compound; case; method; Wiberg bond index of the In–P bond to the leaving group; intrinsic atomic orbital (IAO) charge on the In center [e]; q_IAO(leaving P) [e]
second transition state of water attack on the InP model cluster In(OH)2(H2O)-PH2 in aqueous solution (In–P cleavage pathway); "no further explicit waters, etchant at 1 mol/L, hydrolysis; at this point: In-P breaks"; ωB97M-V/SMD//B3LYP-D4; 0.08; 1.61; 0.06